Simulation summary

Calculations on Fe5CoNi2 [Cmm2] with vdW-DF-cx yield a net magnetization of 1.8 μB/atom. With PET-OMat-S (machine-learned potential), we obtain for a Ni_Co^{0} center (next to 6 Co, 4 Mn and 2 Ni) in MnCo2Ni [No. 25] (supercell size: 32 atoms, reference: pure elements) an E_form of -0.1 eV.